Simulation summary

At the LAK on r2SCAN geometries level, an In atom (bonded to 6 O; 3.46 Å from the defect) at interstitial H (charge -1; as H on metal; nearest metals Zn at 1.7 Å, In at 2.0 Å, In at 3.0 Å, Zn at 3.1 Å and In at 3.5 Å) in amorphous oxide with a metal composition of In:Ga:Zn = 5:1:3 (remark: such values missed their lab check, which had only other elements; a learned potential made the glass; usually not the lowest form at this charge) shows a ¹¹⁵In quadrupolar coupling constant C_Q of -137 MHz.
At the LAK on r2SCAN geometries level, an In atom (bonded to 4 O; to 5 O without the defect; 2.49 Å from the defect) at an O vacancy (charge 0; the missing O was bonded to 4 In; nearest metals In at 2.0 Å, In at 2.1 Å, In at 2.5 Å, In at 2.5 Å and Ga at 3.5 Å) in amorphous InGaZnO4 of low density (5.53 g/cm³) (remark: such values missed their lab check, which had only other elements; a learned potential made the glass) shows a ¹¹⁵In quadrupolar coupling constant C_Q of 277 MHz.
According to HSE06 on r2SCAN geometries, an In atom (bonded to 6 O at 2.10 to 2.34 Å) in amorphous oxide with a metal composition of In:Ga:Zn = 1:3:6 (pristine structure from quench run 1) (remark: such values missed their lab check, which had only other elements; a learned potential made the glass) has a ¹¹⁵In quadrupolar coupling constant C_Q of -172 MHz.
According to LAK on r2SCAN geometries, an In atom (bonded to 5 O at 2.10 to 2.20 Å) in amorphous In-Ga-Zn oxide (In:Ga:Zn = 4:2:3) (defect-free, quenched sample 3) (remark: such values missed their lab check, which had only other elements; a learned potential made the glass) has a ¹¹⁵In quadrupolar coupling constant C_Q of 188 MHz.
According to LAK on r2SCAN geometries, an In atom (neighbours O at 2.05, 2.14, 2.16, 2.19, 2.22 and 2.24 Å; nearest metal Ga at 2.91 Å; 3.42 Å from the defect) at an O vacancy (charge +2; the missing O was bonded to 1 In and 2 Ga; nearest metals Ga at 1.8 Å, In at 2.3 Å, Ga at 2.7 Å, Ga at 2.8 Å and In at 3.2 Å) in a-InGaO (In:Ga = 1:1) (remark: such values missed their lab check, which had only other elements; a learned potential made the glass; includes a lasting rearrangement of the glass) has a ¹¹⁵In quadrupolar coupling constant C_Q of -211 MHz and a quadrupolar asymmetry parameter η$_Q$ of 0.61.
At the LAK on r2SCAN geometries level, an In atom (bonded to 6 O; to 5 O without the defect; 3.86 Å from the defect) at interstitial H (charge -1; as a hydroxyl; nearest metals In at 2.4 Å, In at 2.5 Å, In at 2.6 Å, In at 2.8 Å and In at 3.1 Å) in In$_2$O$_3$ (amorphous) (remark: such values missed their lab check, which had only other elements; a learned potential made the glass; the structure isn't a minimum in HSE06; metals trap two of the electrons, and in HSE06 such forms are almost never as stable as charge +1; includes a lasting rearrangement of the glass; the sign means little, as η is near 1) shows a ¹¹⁵In quadrupolar coupling constant C_Q of 172 MHz.
According to HSE06 on r2SCAN geometries, an In atom (bonded to 6 O at 2.10 to 2.28 Å) in amorphous oxide with a metal composition of In:Ga:Zn = 10:1:1 (pristine structure from quench run 2) (remark: such values missed their lab check, which had only other elements; a learned potential made the glass) has a ¹¹⁵In quadrupolar coupling constant C_Q of 84 MHz.
At the HSE06 on r2SCAN geometries level, an In atom (bonded to 6 O at 1.99 to 2.54 Å) in amorphous oxide with a metal composition of In:Ga:Zn = 3:1:2 (pristine structure from quench run 7) (remark: such values missed their lab check, which had only other elements; a learned potential made the glass) shows a ¹¹⁵In quadrupolar coupling constant C_Q of -455 MHz.
According to LAK on r2SCAN geometries, an In atom (bonded to 5 O at 2.07 to 2.27 Å) in amorphous oxide with a metal composition of In:Ga:Zn = 4:1:1 (pristine structure from quench run 1) (remark: such values missed their lab check, which had only other elements; a learned potential made the glass) has a ¹¹⁵In quadrupolar coupling constant C_Q of 226 MHz.
At the HSE06 on r2SCAN geometries level, an In atom (bonded to 5 O; 3.32 Å from the defect) at interstitial H (charge -1; as a hydroxyl; nearest metals Zn at 2.2 Å, Zn at 2.3 Å, Zn at 2.4 Å, Zn at 2.6 Å and In at 2.8 Å) in a-InZnO (In:Zn = 1:3) (remark: such values missed their lab check, which had only other elements; a learned potential made the glass; it may ionize in a larger cell; metals trap two of the electrons, and in HSE06 such forms are almost never as stable as charge +1) shows a ¹¹⁵In quadrupolar coupling constant C_Q of -107 MHz.
According to r2SCAN with semicore states, an In atom (bonded to 5 O at 2.06 to 2.43 Å) in a-InZnO (In:Zn = 5:1) (pristine structure from quench run 2) (remark: such values missed their lab check, which had only other elements; a learned potential made the glass; the sign means little, as η is near 1) has a ¹¹⁵In quadrupolar coupling constant C_Q of 297 MHz.
According to HSE06 on r2SCAN geometries, an In atom (bonded to 6 O at 2.09 to 2.50 Å) in amorphous In-Ga-Zn oxide (In:Ga:Zn = 3:1:1) (defect-free, quenched sample 4) (remark: such values missed their lab check, which had only other elements; a learned potential made the glass; the sign means little, as η is near 1) has a ¹¹⁵In quadrupolar coupling constant C_Q of 197 MHz.
At the LAK on r2SCAN geometries level, an In atom (bonded to 5 O; 2.03 Å from the defect) at an O vacancy (charge +2; the missing O was bonded to 1 In, 1 Ga and 2 Zn; nearest metals Zn at 1.9 Å, Ga at 2.0 Å, In at 2.0 Å, Zn at 2.7 Å and Zn at 3.7 Å) in amorphous In-Ga-Zn oxide (In:Ga:Zn = 2:1:1) (remark: such values missed their lab check, which had only other elements; a learned potential made the glass; includes a lasting rearrangement of the glass) shows a ¹¹⁵In quadrupolar coupling constant C_Q of 221 MHz.
According to LAK on r2SCAN geometries, an In atom (bonded to 6 O at 2.06 to 2.62 Å) in amorphous oxide with a metal composition of In:Ga:Zn = 1:4:1 (pristine structure from quench run 2) (remark: such values missed their lab check, which had only other elements; a learned potential made the glass) has a ¹¹⁵In quadrupolar coupling constant C_Q of -146 MHz.
At the LAK on r2SCAN geometries level, an In atom (bonded to 5 O at 2.06 to 2.28 Å) in amorphous In-Ga oxide (In:Ga = 3:1) (defect-free, quenched sample 3) (remark: such values missed their lab check, which had only other elements; a learned potential made the glass) shows a ¹¹⁵In quadrupolar coupling constant C_Q of -232 MHz.
At the r2SCAN with semicore states level, an In atom (bonded to 6 O at 2.09 to 2.63 Å) in amorphous In-Ga-Zn oxide (In:Ga:Zn = 2:1:2) (defect-free, quenched sample 2) (remark: such values missed their lab check, which had only other elements; a learned potential made the glass) shows a ¹¹⁵In quadrupolar coupling constant C_Q of -292 MHz.
At the HSE06 on r2SCAN geometries level, an In atom (bonded to 5 O; 3.97 Å from the defect) at an O vacancy (charge +2; the missing O was bonded to 2 In, 1 Ga and 1 Zn; nearest metals Ga at 2.1 Å, In at 2.3 Å, Zn at 2.5 Å, In at 2.7 Å and Ga at 3.6 Å) in amorphous oxide with a metal composition of In:Ga:Zn = 1:3:2 (remark: such values missed their lab check, which had only other elements; a learned potential made the glass; includes a lasting rearrangement of the glass) shows a ¹¹⁵In quadrupolar coupling constant C_Q of -164 MHz.
At the r2SCAN level, an In atom (bonded to 6 O at 2.15 to 2.34 Å) in amorphous In-Zn oxide (In:Zn = 2:1) (defect-free, quenched sample 2) (remark: such values missed their lab check, which had only other elements; a learned potential made the glass) shows a ¹¹⁵In quadrupolar coupling constant C_Q of -137 MHz and a quadrupolar asymmetry parameter η$_Q$ of 0.73.
According to r2SCAN with semicore states, an In atom (bonded to 6 O at 2.15 to 2.36 Å) in amorphous oxide with a metal composition of In:Ga:Zn = 2:2:1 (pristine structure from quench run 7) (remark: such values missed their lab check, which had only other elements; a learned potential made the glass) has a ¹¹⁵In quadrupolar coupling constant C_Q of 107 MHz.